{"formula": "bare (100)-oriented TiN surface", "case": "ordered monolayer of the thiol C11H25NS (R-SH → RS* + ½ H2, R = 11-aminoundecyl), 4.48 molecules/nm², 2 per cell", "xc": "rev-vdW-DF2", "remark": "this kind of calculation missed its lab check", "monolayer thickness (from the uncoated surface's top atom to the molecules', not counting H) [Å]": 14.5}
{"formula": "bare rutile TiO2(110)", "case": "ordered monolayer of the sulfonic acid C4H10O3S (R-SO3H → RSO3* + H*, R = butyl, H* on a surface anion), 3.49 molecules per nm², 2 per cell", "xc": "rev-vdW-DF2", "remark": "this kind of calculation missed its lab check; sensitive to the slab's thickness", "monolayer thickness (from the uncoated surface's top atom to the molecules', not counting H) [Å]": 5.2}